Hf₂Sn (I4/mcm) by DFT (PBEsol) (remark: doubtful: two programs disagree under PBEsol) => optical constant k at λ = 589 nm 2.369
TaNbGa (I4mm) by DFT (PBEsol) (remark: doubtful: two programs disagree under PBEsol) => optical constant k at λ = 589 nm 2.795